Calculated properties

gaseous SiH2Ph, name: dihydrido(phenyl)silicon by ωB97X-D3(BJ) → Hirshfeld charge on the Si atom 0.22 e, Hirshfeld charge on each lone H on the central Si -0.07 e, Hirshfeld charge on the phenyl ligand -0.07 e, Hirshfeld spin population on the Si atom 0.78, Hirshfeld spin population on each lone H on the central Si 0.04, Hirshfeld spin population on the phenyl ligand 0.14
Zr-on-Nb substitutional defect at the 180° ferroelectric domain wall parallel to (11-20) in R3c LiNbO3, Y wall, defect charged -1, at (0, 0, 0) of the rhombohedral cell of the unpolarized parent, 82 Å² of wall for each defect by r2SCAN+rVV10 (remark: not checked against measurements; uncorrected for its images' field, which can attract the wall) → binding energy to the wall (positive if they attract) 0.073 eV, size of its energy difference between the two domains 0.000 eV
pristine α-Al2O3(0001), surface Al atom (bonded to 3 O, and to Cl of the adsorbate; 0.5 Å above the adsorbate-free surface's top heavy atom) beside reacted SnCl4 (split into Cl3Sn (on Al and O) and Cl (on Al)), coverage 0.73 × 10¹⁴ cm⁻² by r2SCAN+rVV10 (remark: other products may be lower) → shortest bond length Al-O 1.76 Å, longest bond length Al-O 1.77 Å, bond length Al-Cl (to the adsorbate) 2.14 Å
Cu(111) (clean surface), bis(ethylcyclopentadienyl)ruthenium adsorbed on a full inhibitor layer of pyrrole (bound by pyrrole → C4H4N* + ½ H2; 4.0 per nm²), 1.48 nm² supercell, gas pressure 10 Pa by transition-state theory on rev-vdW-DF2//r2SCAN+rVV10 (remark: not checked against measurements; with estimated vibrations) → log10 of the equilibrium fractional coverage by the intact molecule, ignoring reactions (250 °C) -6.3
antipolar Pbca-ZrO2 with 12.5% of the host cations replaced by lutetium and 12.5% by tantalum, cell and ions relaxed to zero stress, single Zr24Lu4Ta4O64 SQS cell by r2SCAN+rVV10 (remark: not checked against measurements) → shortest edge of the pseudocubic cell 5.029 Å, middle edge of the pseudocubic cell 5.085 Å, longest edge of the pseudocubic cell 5.251 Å
gaseous GaCl3(OH2)⁻, doublet, in loosely held pieces, anion of: aquatrichlorogallium by ωB97X-D3(BJ) → zero-point energy 0.745 eV, lowest harmonic wavenumber 18 cm-1, highest harmonic wavenumber 3840 cm-1
H-covered Si(001)-2×1, calculated in a cell of four dimers, reaction H* + H* → H2(g) (recombinative desorption) at the two atoms of one dimer (Si-H and Si-H), in-plane supercell area 1.18 nm² by HSE06-D3(BJ)//r2SCAN+rVV10 with a CCSD(T) cluster correction (remark: not checked against measurements) → reaction energy (to the separated products) 2.19 eV, reaction energy (to the adsorbed products, before desorption) 2.14 eV, desorption energy of the gaseous product 0.05 eV
Si0.5Ge0.5(100)-2×1 passivated with one hydrogen atom per dimer atom, recoil ejection of GeH from the surface, kick 25° from the outward normal at a random open azimuth to the group GeH as a whole, which has 2 Ge-Ge and 1 Ge-Si bonds to the surface and whose Ge lies 1.45 Å below the highest atom, 1.22 nm² cell at 0 K, one trajectory after a recoil of 8.49 eV by r2SCAN molecular dynamics → kinetic energy of the GeH along the normal (at 156.62 fs) 0.65 eV, kinetic energy of the GeH along the normal (at 196.4 fs) 0.54 eV
bare NiAl(110), Cl atom (in CH3Cl2Si; bonded to Si; one of 2 alike) of reacted SiMeCl3 (split into CH3Cl2Si (on Ni) and Cl (on Al and Ni)), coverage 1.08 per nm² by RPBE ΔSCF on r2SCAN+rVV10 geometries (remark: not checked against measurements; other products may be lower) → core-level Cl 2p3/2 binding-energy shift (relative to Cl bonded to Si in gaseous SiMeCl3, after adding the adsorbate-free surface's work function) -2.39 eV
AlOs (Pm-3m), C bound to the Os vacancy, C coordinated by 2 Al and 3 Os, vacancy formation energy included, C referenced to diamond and removed Os to elemental Os by RPBE on rescaled r2SCAN geometries (remark: not checked against measurements) → solution energy (without zero-point energy) 2.59 eV
single Cl atom on a pristine freestanding 1H-WS2 monolayer by r2SCAN+rVV10 (remark: barely checked against measurements) → binding energy (at its deepest site, against the free atom, positive if bound) 0.80 eV, energy relative to ½ Cl2 (at its deepest site) 0.49 eV
CH3CH(CH2)CH3 on Al-terminated theta-CuAl2(001), slab cell with a surface area of 1.46 nm² by optB88-vdW//rev-vdW-DF2 (remark: not checked against measurements; lies above a mixture of thinner and denser layers in rev-vdW-DF2) → mean formation energy per adsorbate (2.1 per nm², against CH4(g) and H2(g)) 1.81 eV
low-density non-crystalline InGaZnO4 (mass density 5.53 g/cm³), O atom (bonded to 2 In and 1 Ga; 3.90 Å from the defect) at interstitial H (charge -1; as a hydroxyl; nearest metals Ga at 2.4 Å, In at 2.8 Å, In at 2.8 Å, Ga at 2.9 Å and Zn at 2.9 Å) by DFT (r2SCAN) (remark: not checked against measurements; a learned potential made the glass; it may ionize in a larger cell; metals trap two of the electrons, and in HSE06 such forms are almost never as stable as charge +1; includes a lasting rearrangement of the glass; without the cell's charged background, about 0.2 eV higher per unit of positive charge; with the core hole its sign may differ) → initial-state O 1s binding-energy shift (relative to its element's mean in the defect-free film) -0.27 eV, initial-state O 1s binding-energy shift (relative to the same atom without the defect) 0.06 eV
process MoSCl3(g) + e⁻ → MoSCl2(g) + Cl⁺(g) + 2e⁻ by r2SCAN-D4//ωB97X-D3(BJ) (remark: not checked against measurements) → thermochemical threshold energy at 0 K 16.62 eV
gaseous Al(N(CH3)2)2(iPr-amd), 10 Pa in 100 Pa of N2, iPr-amd: N,N'-diisopropylacetamidinate by unimolecular rate theory on ωB97M(2)//PBE0-D3(BJ) (remark: the same calculation in ωB97M-V missed its lab check on main-group rates) → log10 of the total one-step unimolecular decomposition rate in s⁻¹ (100 °C) -13.6, log10 of the total one-step unimolecular decomposition rate in s⁻¹ (200 °C) -7.7, log10 of the total one-step unimolecular decomposition rate in s⁻¹ (300 °C) -4.3, log10 of the total one-step unimolecular decomposition rate in s⁻¹ (400 °C) -1.8, temperature at which the total one-step unimolecular decomposition rate reaches 0.01 s⁻¹ 390 °C
TaAl3 (I4/mmm), cleavage on the (100) plane, D022 structure, cut between atomic planes 1.92 Å apart, with Ta and Al outermost on both sides by DFT (r2SCAN) (remark: not checked against measurements) → relaxed work of separation (both faces together, in the 1×1 cell) 4.32 J/m², rigid work of separation (both faces together, unrelaxed) 4.42 J/m², peak traction (in rigid separation) 32.1 GPa, opening at the peak traction 0.65 Å, rigid work of separation per broken bond 0.56 eV
CHCNH2* on Co(0001) by detailed balance with unit sticking on optB88-vdW//rev-vdW-DF2 (remark: the same calculation in rev-vdW-DF2 missed its lab check on binding energies) → log10 of the desorption rate constant in s⁻¹ (200 °C) -13.5, log10 of the desorption rate constant in s⁻¹ (300 °C) -8.1, log10 of the desorption rate constant in s⁻¹ (400 °C) -4.4
Ti2N (P42/mnm), F trapped at a vacancy of Ti, F next to 5 Ti and 2 N, including the vacancy's formation, F taken from F2 gas, removed Ti referred to the pure element by RPBE on rescaled r2SCAN geometries (remark: not checked against measurements) → solution energy (without zero-point energy) 0.07 eV, solution energy (with zero-point energy from r2SCAN) 0.09 eV
amorphous gallium-zinc oxide (1:2 Ga:Zn), Ga atom (bonded to 4 O; 2.63 Å from the defect) at interstitial H (charge -1; as H on metal; nearest metals Zn at 1.7 Å, Zn at 1.7 Å, Zn at 2.6 Å, Ga at 2.6 Å and Zn at 3.4 Å) by HSE06 on r2SCAN geometries (remark: such values missed their lab check; a learned potential made the glass; usually not the lowest form at this charge) → quadrupole coupling C_Q of ⁷¹Ga -8.7 MHz
(101) face of alpha-cristobalite SiO2 carrying 4.9 hydroxyls per square nanometre as single silanols, C atom (in C12H29HfN3; bonded to H, N and C) of the adsorbed product of the step O-Hf(NEt2)3* + H → O-Hf(NEt2)2(NEtCHMe)* + H2 (earlier: Hf(NEt2)4 binds at O-H and loses NEt2 as HNEt2), coverage 0.61 × 10¹⁴ cm⁻² by HSE06 ΔSCF on r2SCAN+rVV10 geometries (remark: not checked against measurements; the product may have lower forms; about the mean of a spin-split line) → core-level C 1s binding-energy shift (relative to C bonded to 2 H, N and C in gaseous Hf(NEt2)4) -0.70 eV
one Ru atom filling a monovacancy 1.9 Å beneath the Pd(100) surface by BEEF-vdW on rescaled rev-vdW-DF2 geometries (remark: the same calculation in rev-vdW-DF2 missed its lab check on pure metals) → substitution energy (Ru taken from solid Ru, Pd returned to solid Pd) 0.57 eV, segregation energy (from the like site 3.9 Å deep, negative if this site is favored) 0.03 eV
adatom of H on free-standing monolayer WS2 (2H) under 2% biaxial compression by rev-vdW-DF2 (remark: not checked against measurements) → formation energy when neutral (from H2 gas) 1.89 eV
reaction Fe(CO)2(g) + e⁻ → Fe(CO)⁺(g) + CO(g) + 2e⁻ by CCSD(T)//ωB97X-D3(BJ) (remark: not checked against measurements; a large triples correction; spin-contaminated) → thermochemical threshold energy at 0 K 8.35 eV
CO elimination from gaseous MoCl(CO)5⁺ yielding MoCl(CO)4⁺ by ωB97M-V//ωB97X-D3(BJ) (remark: not checked against measurements; far from the other functionals; a ground state's spin is unsure) → dissociation energy at 0 K 1.34 eV
organosilicate glass (SiCOH) with CH3/Si = 2/3 (Si27C18O45H54 model), reaction Si-O + HCl → Si-Cl + H-O of one molecule with one Si-O bond, for one 1.65 Å Si–O bond selected for low transition-state energy, attacked Si coordinated by 3 O and 1 C, leaving O by 2 Si, Si–O–Si angle 127° by PBE0-D3(BJ) on r2SCAN+rVV10 geometries (remark: barely checked against measurements; the glass is a bond-switching model; probably about 0.2 eV too low, to judge by coupled cluster on molecules) → transition-state energy (relative to the free gas and the empty glass) 0.76 eV, activation barrier (from the molecule's lowest state beside the bond) 0.97 eV
amorphous phase of In-Ga-Zn-O with 4:2:3 cation stoichiometry, O atom (bonded to 3 In and 1 Ga; to 2 In and 1 Ga without the defect; 2.97 Å from the defect) at interstitial H (charge +1; as a hydroxyl; nearest metals Zn at 2.4 Å, In at 2.5 Å, Zn at 2.6 Å, In at 2.7 Å and Ga at 3.0 Å) by HSE06 on r2SCAN geometries (remark: such values missed their lab check; a learned potential made the glass) → quadrupole coupling C_Q of ¹⁷O -2.09 MHz
amorphous Ga2O3, Ga atom (bonded to 5 O; 2.37 Å from the defect) at an O vacancy (charge +2; the missing O was bonded to 3 Ga; nearest metals Ga at 1.8 Å, Ga at 2.2 Å, Ga at 2.4 Å, Ga at 2.4 Å and Ga at 3.2 Å) by LAK on r2SCAN geometries (remark: such values missed their lab check; a learned potential made the glass; includes a lasting rearrangement of the glass) → quadrupole coupling C_Q of ⁷¹Ga 23.5 MHz
gas-phase dissociation Ti(vinyl)4⁺ (rearranged) → Ti(vinyl)3 + C2H3⁺ by ωB97M-V//ωB97X-D3(BJ) (remark: not checked against measurements) → dissociation energy at 0 K 5.98 eV
Pd2Zn (Pnma), r2SCAN structure, axes b < a < c by HSE06 + Boltzmann transport with a constant mean free path (remark: the same calculation in r2SCAN missed its lab check) → apparent carrier density from the size of the mean Hall coefficient at 295 K 2.17 ×10²² cm⁻³, Hall mobility at 295 K per nm of mean free path 1.59 cm²/(V s)
Mo2N (fcc metal with ordered N in half of its octahedral holes)(001) / bcc Mo(110) junction, listed bottom to top, common cell with 3:8 surface unit cells, peak strain 2.4%, successive crystals' close-packed directions rotated 8° by DFT (r2SCAN) (remark: an idealized interface) → net Bader charge per area of the lower Mo2N -1.4 e/nm², net Bader charge per area of the upper Mo 1.4 e/nm²
hcp-Ti(0001)/CsCl-type-RuAl(110) interface, listed bottom to top, common cell with 10:6 surface unit cells, peak strain 0.8%, successive crystals' close-packed directions rotated 19° by RPBE (remark: the same calculation in r2SCAN missed its lab check; an idealized interface) → work of adhesion (between the lower Ti and the upper RuAl) 3.96 J/m²
the gas-phase dissociation La(iPrCp)3 → La(iPrCp)2 + iPrCp by r2SCAN-D4//ωB97X-D3(BJ) (remark: not checked against measurements) → bond dissociation energy at 0 K 3.99 eV